crystal; symmetry; functional; net magnetization [μB per atom]
CaAl2As2O7; R32; hybrid DFT (HSE06); 0.00
NaNb3O8; P21/c; hybrid DFT (HSE06); 0.00
ZrTiZn2; P4/mmm; DFT (r2SCAN); 0.00
tetragonal Fe6Zn2C; P4/mmm; DFT (r2SCAN); 1.64
orthorhombic GdZn2; Imma; DFT (r2SCAN); 2.59
InSb2Te; P4/mmm; DFT (LDA); 0.00
InO; I4/mmm; r²SCAN+rVV10; 0.00
monoclinic Sc2Sn2O7; C2/m; DFT (r2SCAN); 0.00